ligand redistribution HfH₃I(g) + AlH₃(g) → HfH₄(g) + AlH₂I(g); collision-limit rate theory on PW6B95-D3(BJ)//ωB97X-D3(BJ) (remark: not checked against measurements; no saddle was found, and the real rate may be far lower; the pair may be trapped as a complex); log10 of an upper limit on the rate constant (cm³ molecule⁻¹ s⁻¹) at 100 °C in the high-pressure limit: -17.2; log10 of an upper limit on the rate constant (cm³ molecule⁻¹ s⁻¹) at 200 °C in the high-pressure limit: -15.6; log10 of an upper limit on the rate constant (cm³ molecule⁻¹ s⁻¹) at 300 °C in the high-pressure limit: -14.5; log10 of an upper limit on the rate constant (cm³ molecule⁻¹ s⁻¹) at 400 °C in the high-pressure limit: -13.7
hydroxylated α-cristobalite SiO₂(101) (single silanols, 4.9 OH/nm²), band of the Si-O stretch of OH bonded to Si (mixed with the bend of OH bonded to Si; motion of the slab's own bonds; the lower in wavenumber of 2 such; one mode per cell) at the reacting site after the step O-SiMe3* + SiH2Cl2 → O-SiH2Cl* + SiMe3Cl (earlier: SiMe3(NMe2) binds at O-H and loses NMe2 as HNMe2), 1.6 nm² cell; r2SCAN+rVV10 (remark: not checked against measurements; the product may have lower forms); out-of-plane IR intensity per cell: 26 km/mol
Ru(CO)4 adsorbed on Ru/Si-terminated CsCl-type RuSi(110) precovered with 4.1 CO per nm², 0.97 nm² cell; optB88-vdW//rev-vdW-DF2 (remark: the same calculation in rev-vdW-DF2 missed its lab check on clean surfaces; it may split as it lands); E_ads (negative if bound): -3.00 eV; adsorption energy penalty vs. the clean surface (positive = weaker binding): 0.24 eV
IrCl(CO)₃* dissociation into IrCl(CO)₂* and CO* on Ir(111) with 3.9 preadsorbed C₂H₅ per nm², 1.03 nm² cell; harmonic transition-state theory on rev-vdW-DF2 (remark: this method missed its lab check on clean surfaces' barriers; the layer rearranges into a higher form than its reference, and a lower one may exist; an adsorbed state may be short-lived; it may split as it lands; may be too fast, as any rise to the separated fragments isn't counted); log₁₀ of the forward rate constant k_f (s⁻¹) at 200 °C: 9.3; log₁₀ of the forward rate constant k_f (s⁻¹) at 300 °C: 9.8; log₁₀ of the forward rate constant k_f (s⁻¹) at 400 °C: 10.2
a Si vacancy near the interface of Si4O5N2 on Si(001), 1.0 Å into the Si from interface 1, at a site bonded to 1 O + 3 Si; DFT (r2SCAN) (remark: one site in one model; one charge is only metastable; a nearby site is lower; a lower state of another sort isn't counted; the same calculation in HSE06 missed its lab check); 0/-1 CTL with respect to the VBM of Si: 1.06 eV
Ge, substitutional boron complexed with a germanium vacancy (BGe–VGe), net spin 1 μB at charge 0 and 0 μB at charge -1; HISS (remark: the spin is unsure; a lower electronic state was found; the pair isn't bound at some charges; from an extrapolated curve; such barriers missed their lab check, and real ones can be far lower); hole capture barrier E_b (classical, CCD, initial charge state q = -1): 0.06 eV
ZrHfO₄ [Pc], yttrium substituting for zirconium complexed with interstitial hydrogen (Y_Zr–Hᵢ), polar orthorhombic phase, Hf and Zr in alternate (001) planes, charge -1, spin 1/2, about C1 symmetry, nucleus: Y with 7 O at 2.15 to 2.36 Å and 1 H at 2.69 Å, part of the defect, 5.09 Å from the atom with the most spin; DD-PBE0 on HSE06 geometries (remark: this charge is never the stable one); Voronoi spin population of the atom: 0.003 electrons
CH₃CHCH₂* ⟶ CH₂CHCH₂* + H* on a 5.1 nm⁻² Cl-precovered, Si-terminated IrSi(011) surface (b < a < c), 1.57 nm² cell; rev-vdW-DF2 (remark: not checked against measurements); reaction energy with each species adsorbed separately: -0.14 eV
MeOH adsorbed on fluorinated rutile GeO2(110), with 5.6 terminal F and 5.6 bridging F per nm², coverage 0.93 per nm², intact; HSE06-D3//r2SCAN+rVV10 (remark: not checked against measurements; the gap nearly closes, so it's sensitive to the cell and method; depends on the slab's thickness); adsorption energy E_ads (negative = exothermic): -0.38 eV
cubic Y₂O₃, germanium substituting for yttrium complexed with germanium substituting for yttrium (GeY–GeY), charge -1, spin 1/2, on the Y site with 6 O at a mean 2.28 Å and the Y site with 6 O at a mean 2.28 Å, about C1 symmetry, nucleus: O with 3 Y at 2.17 to 2.21 Å, 2.75 Å from the atom with the most spin; hybrid DFT (HSE06) (remark: this charge is never the stable one); isotropic hyperfine parameter a for ¹⁷O: -15.7 MHz; ¹⁷O dipolar hyperfine coupling T (A∥ = a_iso + 2T): -4.58 MHz; C_Q(¹⁷O): 0.89 MHz; asymmetry parameter η: 0.42; Voronoi spin population of the atom: 0.033 electrons; s-orbital spin population in the atom's PAW sphere: 0.002 electrons
a-InGaZnO₄ (6.9 OH/nm²), band of the bend of OH bonded to Ga and Si (the higher in wavenumber of 2 such; one mode per cell) at the reacting site after the step O-SiH2(NHtBu)* + H2O → O-SiH2(OH)* + tBuNH2 (earlier: SiH2(NHtBu)2 binds at O-H and loses NHtBu as tBuNH2), 1.2 nm² cell; DFT-PBEsol (remark: not checked against measurements; one small patch, and a learned potential made the glass; the product may have lower forms); out-of-plane IR intensity per cell: 27 km/mol
encounter complex for gas-phase conversion of SnCl₂ and In(CH₃)₃ into Sn(CH₃)Cl and In(CH₃)₂Cl by ligand exchange, singlet; r2SCAN-D4//ωB97X-D3(BJ) (remark: not checked against measurements); enthalpy at 298 K with respect to the infinitely separated reactants: -24.0 kJ mol⁻¹